Simulation summary

amorphous HfO2 layer between (001)-oriented TiN electrodes with an additional 5.2 oxygen atoms per square nanometre, O atom (bonded to 3 Hf at 2.04 to 2.18 Å; 2.5 Å from the defect's centre; 4.4 Å into the amorphous HfO2 from the electrode's outer plane) at interstitial O (4.3 Å into the amorphous HfO2 from the electrode's outer plane) in a stack | LAK ΔSCF on r²SCAN geometries (remark: atoms' shifts narrowly missed their lab check; one small model of the interface; the stack has a lower, rebuilt form; includes a wider rearrangement of the stack; atoms move off their sites; the oxide's binding energies are probably too high) | E_B(O 1s) relative to E_F, calibrated to one measured peak 529.66 eV
single interstitial Na atom in a-Si2N2O, q = +1, mean over supercells | r2SCAN (remark: a learned potential made the glass; the guest binds to a flaw of the glass in some cells) | Bader charge of Na at the start of migration 0.90 e | total spin magnetic moment at the initial NEB endpoint 0 μB | shortest interatomic distance to Na in the initial state of migration 2.28 angstrom | strain energy of the glass in the initial state of migration 0.29 eV
gaseous Ni(CH3N(CH3)CHCH(CH3)O)(dmap), dmap: 1-dimethylamino-2-propoxide | r²SCAN-D4//ωB97X-V (remark: spin-contaminated) | energy of the quartet relative to the doublet 68.3 kJ/mol
bare Cu(110), recoil ejection of Cu from the surface, kick 25° from the outward normal at a random open azimuth to the Cu atom, which has 7 Cu-Cu bonds to the surface and is outermost, 0.72 nm² cell at 0 K | r²SCAN molecular dynamics (remark: not checked against measurements) | estimated outward kinetic energy of the ejected Cu atom after a recoil of 6.516 eV 0.08 eV | estimated outward kinetic energy of the ejected Cu atom after a recoil of 6.874 eV 0.41 eV
benzaldehyde adsorbed on amorphous SiO2 with 4.1 Si-CH3 per nm², coverage 0.69 per nm², intact | RPBE-D3//r²SCAN+rVV10 (remark: not checked against measurements; one small patch, and a learned potential made the glass; at best metastable, as a reacted form is lower in r2SCAN+rVV10) | energy of adsorption, negative when adsorption is favorable -0.62 eV
gas-phase dissociative electron attachment e⁻ + SiMe2(OSiH3) → SiMe2 + SiH3O⁻ | PBE0-D3(BJ)//ωB97X-D3(BJ) (remark: not checked against measurements) | minimum energy thermochemically required for the reaction at 0 K 1.51 eV
dissociation of adsorbed N2 into 2 N adatoms on the Si-terminated NiSi2(111) surface | rev-vdW-DF2 (remark: not checked against measurements) | reaction energy for separately adsorbed reactants and products 1.18 eV
clean (111) surface of rhodium, surface Rh atom (bonded to 9 Rh, and to O of the adsorbate; 0.1 Å above the adsorbate-free surface's top heavy atom; one of 2 alike) beside intact adsorbed acetone, 1.01 nm⁻² coverage | PBEsol ΔSCF on r²SCAN+rVV10 geometries | E_B(Rh 3d5/2) (E_F = 0, calibrated to one experimental line) 306.97 eV | rhodium 3d5/2 core-electron binding energy shift (ΔCEBE) from the same level in the substrate -0.24 eV
AlN (wurtzite), In content 16.7% of all cation sites, adjacent basal planes filled in turn by In, single-domain configuration, supercell of Al40In8N48, σ_ij = 0 for all components | r²SCAN+rVV10 (remark: not checked against measurements) | stress-form piezoelectric constant (e33) 1.30 C/m2 | stress-form piezoelectric constant (e31) -0.56 C/m2 | stress-form piezoelectric constant (e15) -0.39 C/m2 | thin-film piezoelectric stress constant e31,f (clamped) -0.93 C/m2
model native oxide of Mo: a-MoO3, 4.1 OH nm⁻², reaction Ru(tmm)(CO)3 → Ru(tmm)(CO)2* + CO (Ru(tmm)(CO)3 = tricarbonyl(trimethylenemethane)ruthenium) at a full inhibitor layer of 3-hexyne (bound by hexyne + H* → C6H11*; 2.7 per nm²), 10 Pa gas pressure, 1.46 nm² cell | transition-state theory on HSE06-D3(BJ)//r²SCAN+rVV10 (remark: not checked against measurements; an unconfirmed saddle; one patch of a glass that a learned potential made; with estimated vibrations) | E_a(from adsorbed state, 250 °C) in the Arrhenius rate law 2.09 eV | log10(k/s⁻¹) from the adsorbed state at 250 °C -6.6 | log10 of the back-reaction rate constant in s⁻¹ at 250 °C 10.2 | base-10 logarithm of the reactive sticking coefficient, 250 °C -19.9
single O atom inserted into amorphous Ir45Ta55, averaged over supercells, most stable site in each | r2SCAN (remark: a learned potential made the glass) | distance from O to the nearest host atom 2.05 Å | coordination number of O 4.3
the reaction CH3C(CH2)CH2* → CH3C(CH)CH2* + H* on Al/Sc-terminated Al3Sc(111) | optB88-vdW//rev-vdW-DF2 (remark: the same calculation in rev-vdW-DF2 missed its lab check) | energy barrier for the surface reaction from the adsorbed initial state 0.93 eV